the reaction Mo(PhEt)* → Mo(cyclo[C(CHCH3)CHCHCHCHCH])* + H* on Mo(321) (PhEt: ethylbenzene) was studied in RPBE//rev-vdW-DF2 (remark: this method puts whole depositions too far uphill), where its energy of reaction with all species adsorbed separately equals -0.88 eV.
Within r2SCAN+rVV10, the etch step *Ga + *OH + HF(g) + HF(g) → *Ga-F + HF(g) + H2O(g) (HF turning OH into H2O, with a second HF as the proton's relay, with its F going to Ga) on amorphous InGaZnO$_4$ surface bearing 6.9 OH per square nanometre (surface area of 1.16 nm² per cell) (remark: not checked against measurements; one patch of a glass that a learned potential made; the surface is metastable, as it has a lower form) is found to have a reaction energy ΔE = E(separated products) − E(separated reactants) of -0.34 eV and a reaction energy from the separated reactants to the separated products, at the best site found of -0.39 eV.
The reaction Ru(dmbd)(CO)3 → Ru(dmbd)(CO)2* + CO* (Ru(dmbd)(CO)3 = tricarbonyl(2,3-dimethylbutadiene)ruthenium) at a full inhibitor layer of butanethiol (bound by BuSH → C4H9S* + ½ H2; 5.6 per nm²), less one molecule per cell, on bare TiN(100) (1.78 nm² cell) was studied in r2SCAN+rVV10 (remark: not checked against measurements; a spectator ligand has slipped on or left its metal; other bonds change too; the inhibitors move aside, over an unknown barrier; the reference layer relaxed to a lower form), where its reaction energy before product desorption, relative to the separated reactants equals 1.94 eV.
CH(ad) + O(ad) → C(ad) + OH(ad) on (10$\bar{1}$5)-oriented Ru was studied in r2SCAN+rVV10//rev-vdW-DF2 (remark: not checked against measurements), where its energy of reaction with all species adsorbed separately equals 0.36 eV.
Within r2SCAN+rVV10, the reaction B-C + HF → B-F + H-C of one molecule with one B-C bond in amorphous SiBCN containing 8 atomic percent hydrogen (modeled as Si$_{28}$B$_{24}$N$_{54}$C$_8$H$_{10}$) (at one 1.78 Å bond taken as typical, where the attacked boron bonds to 3 N and 1 C and the departing carbon to 3 B and 1 Si, making angles of 81°, 94° and 122° with the bond) (remark: this method missed its lab check on reaction energies; the glass is a bond-switching model; this glass's gap and easiest reactions may be those of defects; the molecule splits at another bond first) is found to have an E(product) − E(empty glass) − E(free molecule) of -0.15 eV.
The reaction Si-N + HF → Si-F + H-N of one molecule with one Si-N bond in Si$_4$O$_5$N$_2$ glass (averaged over 3 representative bonds) was studied in PBE0-D3(BJ) on r2SCAN+rVV10 geometries (remark: the same calculation in r2SCAN+rVV10 missed its lab check on reaction energies; a learned potential made the glass; at some sites the attacked bond doesn't fully break), where its E(product) − E(empty glass) − E(free molecule) equals 0.21 eV.
Within RPBE//rev-vdW-DF2, the reaction SiClF* → SiCl* + F* on Ru/Si-terminated CsCl-type RuSi(110) (remark: not checked against measurements) is found to have an energy of reaction with all species adsorbed separately of 0.62 eV.
dissociation of adsorbed CCN into C2* and N* on Al-terminated Al$_3$Ti(110) was studied in r2SCAN+rVV10//rev-vdW-DF2 (remark: not checked against measurements), where its energy of reaction with all species adsorbed separately equals 0.31 eV.
Within rev-vdW-DF2//r2SCAN+rVV10, the reaction O-H* + HfCl4 → O-HfCl3* + HCl at a full inhibitor layer of butylphosphonic acid (bound by BuPO3H2 + OH* → PC4H10O3* + H2O; 4.5 per nm²), less one molecule per cell, on monoclinic ZrO$_2$($\bar{1}$11), hydroxylated (4.5 bridging OH per nm²) (A = 1.33 nm² per cell) (remark: not checked against measurements; other bonds change too; the reference layer relaxed to a lower form) is found to have a reaction energy before product desorption, relative to the separated reactants of 0.32 eV.
Within rev-vdW-DF2, CH$_3$CH$_2$CH$_2$C(ads) → CH$_3$CH$_2$CHC(ads) + H(ads) on Si-terminated C54-phase TiSi$_2$(111) (remark: not checked against measurements) is found to have an energy of reaction with all species adsorbed separately of 0.10 eV.
Within HSE06-D3(BJ)//r2SCAN+rVV10, the reaction SiH3* + H* → SiH2* + H2(g) (elimination from an adsorbed fragment; the group's H leaves with the other site's H) at two bonded surface atoms (Ga-H and N-SiH3) on GaN (10$\bar{1}$0) surface, otherwise clean (A = 1.32 nm² per surface cell) (remark: not checked against measurements) is found to have a reaction energy including product desorption of 2.36 eV, a reaction energy with products still adsorbed of 2.07 eV and a desorption energy of the gaseous product of 0.28 eV.
The reaction O-[C5H13O2Si]* + RuCp2 → O-Ru(C5H5)* + [C5H13O2Si]C5H5 (RuCp2 = bis(cyclopentadienyl)ruthenium) at a full inhibitor layer of trimethoxy(propyl)silane (bound by Si(nPr)(OMe)3 + H* → SiC5H13O2* + CH4O; 2.8 per nm²), less one molecule per cell, on a-SiO$_2$ slab with 4.1 surface OH per nm² (A = 1.45 nm² per cell) was studied in r2SCAN+rVV10 (remark: not checked against measurements; one patch of a glass that a learned potential made; the separated products may be too high; the slab has a lower form), where its net reaction energy with reactants and products at infinite separation equals 3.44 eV.
Within r2SCAN+rVV10, the reaction GeH2* → Ge* + H2(g) (elimination from an adsorbed fragment; the group's H leaves with one of its own H atoms) bridging neighbouring atoms of two dimers in one row (Si and Si) on otherwise clean Si(001)-2×1 (2.36 nm² cell) (remark: not checked against measurements; a state with two lone dangling bonds may have a lower, spin-polarized form) is found to have a reaction energy including product desorption of 0.63 eV and a reaction energy with products still adsorbed of 1.27 eV.
the reaction CH2CHCHCHO* → CH2CHCHCO* + H* on Rh(111) was studied in rev-vdW-DF2 (remark: not checked against measurements), where its energy of reaction with all species adsorbed separately equals -0.32 eV.
Within HSE06-D3(BJ)//r2SCAN+rVV10, the ligand transfer F* + SiCl2(CH3)2 → Cl* + SiFCl(CH3)2, which hands Cl to a top Al atom (originally bonded to 3 O and 3 F) on fluorinated (0001)-oriented alpha-phase Al$_2$O$_3$, fluorine areal density 15.3×10¹⁴ cm⁻² (surface area of 1.37 nm² per cell) (remark: not checked against measurements; a surface atom is also pulled from its site) is found to have an energy change from the separated reactants to the products as adsorbed, desorption not included of 1.44 eV.
the reaction H2* → 2 H* on Al-terminated θ-CuAl2(001) precovered with 8.2 CH3 per nm² (in-plane cell area 1.46 nm²) was studied in RPBE//rev-vdW-DF2 (remark: not checked against measurements), where its energy of reaction with all species adsorbed separately equals -0.02 eV.